At the r2SCAN meta-GGA level, YMo2Ga4 in I4/mmm shows a formation energy of -0.41 eV/atom. At the r2SCAN meta-GGA level, Zr3Ta5V16 in P3m1 shows a formation energy of -0.04 eV/atom. At the HSEsol level, TlLaS2 in R-3m shows a formation energy of -1.66 eV/atom. According to r2SCAN meta-GGA, GaTaO4 in I41md has a formation energy of -2.65 eV/atom. According to r²SCAN+rVV10, tetragonal CsAuCl3 perovskite has a formation energy of -1.32 eV/atom. At the r²SCAN+rVV10 level, KMo4O12 in Cmm2 shows a formation energy of -2.15 eV/atom. At the r2SCAN meta-GGA level, KH4Cl5 in I41/a shows a formation energy of -0.92 eV/atom. At the r2SCAN meta-GGA level, TaCoNi in Imma (without spin polarization) shows a formation energy of -0.15 eV/atom. At the DFT (PBE) level, RbKTe in P4/nmm shows a formation energy of -1.00 eV/atom. At the r²SCAN+rVV10 level, Rb2PbMgCl6 in Fm-3m shows a formation energy of -2.02 eV/atom. According to r²SCAN+rVV10, Na2Be2GeSe in Pmm2 has a formation energy of -0.34 eV/atom. According to r²SCAN+U, CsNiPdF5 in Imma has a formation energy of -2.21 eV/atom. According to r2SCAN meta-GGA, 4H-BaRhO3 in P63/mmc has a formation energy of -1.85 eV/atom. At the r²SCAN+rVV10 level, ZrBrCl in P21/m shows a formation energy of -1.74 eV/atom. According to r²SCAN+U, FeBrF2 in P4/nmm has a formation energy of -1.90 eV/atom. At the HSE06 hybrid DFT level, B2O3 in R32 shows a formation energy of -2.46 eV/atom. Experimentally, B2O3 (phase not stated) has a formation enthalpy of -305.4 kcal/mol, or -2.649 eV/atom (298 K). According to r2SCAN meta-GGA, K2MgSnO4 in I-4 has a formation energy of -2.03 eV/atom. According to HSEsol, AcCuMgS3 in Cmcm has a formation energy of -1.51 eV/atom. At the r2SCAN meta-GGA level, Ca2Cu2Ga in Immm shows a formation energy of -0.30 eV/atom. At the HSE06 hybrid DFT level, Rb2NaTlF6 in Fm-3m shows a formation energy of -2.53 eV/atom. At the r²SCAN+U level, Ba6Cr5SiO16 in R3 shows a formation energy of -2.81 eV/atom. At the r²SCAN+rVV10 level, RbCaI3 in Pnma shows a formation energy of -1.82 eV/atom. At the r2SCAN meta-GGA level, Rb3PdH3 in P4/mbm shows a formation energy of -0.27 eV/atom. At the r²SCAN+rVV10 level, CuCN2 in Cmcm shows a formation energy of 0.28 eV/atom.